YTi7Si8O28 [P1] by r2SCAN+U -> max. atomic moment 0.72 μ_B, magnetization 0.07 T, energy of the lowest non-ferromagnetic order relative to the ferromagnetic state -2 meV per magnetic atom
CoCu3 [R-3m] by r²SCAN (remark: the magnetic order is undecided) -> max. atomic moment 1.95 μ_B, magnetization 0.00 T, magnitude of the spin polarization at the Fermi level 0.00 %, energy of the lowest non-ferromagnetic order relative to the ferromagnetic state -2 meV per magnetic atom
Ag8OsV7F48 [R-3] by r²SCAN (remark: the magnetic order is undecided) -> max. atomic moment 1.40 μ_B, magnetization 0.04 T, energy of the lowest non-ferromagnetic order relative to the ferromagnetic state 0.0 meV per magnetic atom
Mg30CoVO32 [P4/mmm] by r2SCAN+U -> max. atomic moment 2.58 μ_B, magnetization 0.00 T, energy of the lowest non-ferromagnetic order relative to the ferromagnetic state -4 meV per magnetic atom
FeSc17Ir6O36 [P1] by r²SCAN (remark: the magnetic order is undecided) -> max. atomic moment 3.81 μ_B, magnetization 0.08 T, energy of the lowest non-ferromagnetic order relative to the ferromagnetic state 0.0 meV per magnetic atom
Ca3Co16SnO32 [R3m] by r2SCAN+U -> max. atomic moment 1.02 μ_B, magnetization 0.00 T, energy of the lowest non-ferromagnetic order relative to the ferromagnetic state -4 meV per magnetic atom
Co16SiO3(CO3)15 [R32] by r2SCAN+U -> max. atomic moment 2.64 μ_B, magnetization 0.00 T, energy of the lowest non-ferromagnetic order relative to the ferromagnetic state -7 meV per magnetic atom
CeCu4Al [Cmmm] by r²SCAN -> max. atomic moment 0.85 μ_B, magnetization 0.00 T, magnitude of the spin polarization at the Fermi level 0.00 %, energy of the lowest non-ferromagnetic order relative to the ferromagnetic state -8 meV per magnetic atom
Zr2V2N3 [C2/m] by r²SCAN (remark: the magnetic order is undecided) -> max. atomic moment 0.14 μ_B, magnetization 0.05 T, magnitude of the spin polarization at the Fermi level 1 %, energy of the lowest non-ferromagnetic order relative to the ferromagnetic state 0.9 meV per magnetic atom
Mn2Fe3 [C2/c] by r²SCAN -> max. atomic moment 3.61 μ_B, magnetization 2.78 T, magnitude of the spin polarization at the Fermi level 47 %, energy of the lowest non-ferromagnetic order relative to the ferromagnetic state 44 meV per magnetic atom
KCeGeSe4 [P21] by r²SCAN (remark: the magnetic order is undecided) -> max. atomic moment 1.02 μ_B, magnetization 0.06 T, energy of the lowest non-ferromagnetic order relative to the ferromagnetic state 0.0 meV per magnetic atom
CeTh2B6C3 [R-3m] by r²SCAN -> max. atomic moment 0.71 μ_B, magnetization 0.00 T, magnitude of the spin polarization at the Fermi level 0.00 %, energy of the lowest non-ferromagnetic order relative to the ferromagnetic state -10 meV per magnetic atom
NaMnF4 [P21/c] by r²SCAN (remark: the magnetic order is undecided) -> max. atomic moment 3.24 μ_B, magnetization 0.61 T, energy of the lowest non-ferromagnetic order relative to the ferromagnetic state 0.0 meV per magnetic atom [experiment: ordered moment = 3.52 μB (for Mn, neutron diffraction)]
MnV2O5 [Cmcm] by r2SCAN+rVV10 -> max. atomic moment 3.69 μ_B, magnetization 0.00 T, energy of the lowest non-ferromagnetic order relative to the ferromagnetic state -13 meV per magnetic atom
K2TaNiSe4 [C2/c] by r2SCAN+rVV10 (remark: the magnetic order is undecided) -> max. atomic moment 0.85 μ_B, magnetization 0.05 T, energy of the lowest non-ferromagnetic order relative to the ferromagnetic state 0.0 meV per magnetic atom
CrB-type LaGa [Cmcm] by r²SCAN -> max. atomic moment 0.03 μ_B, magnetization 0.02 T, magnitude of the spin polarization at the Fermi level 42 %